First-principles data

[HSE06+D3(BJ)] C10H4N2S2 (P-1): lowest q = 0 optical phonon frequency ν_opt (minus sign if imaginary) = 58.51 cm^-1
[PET-MAD-S 1.6 (machine-learned potential)] Ba2N6BrF (Pm): lowest q = 0 optical phonon frequency ν_opt (minus sign if imaginary) = 50.56 cm^-1
[PET-MAD-S 1.6 (machine-learned potential)] BaPbAl4Se4Te4 (C222): lowest q = 0 optical phonon frequency ν_opt (minus sign if imaginary) = -42.59 cm^-1
[rVV10] C10H2I2O2S2 (P21/c): lowest q = 0 optical phonon frequency ν_opt (minus sign if imaginary) = 11.95 cm^-1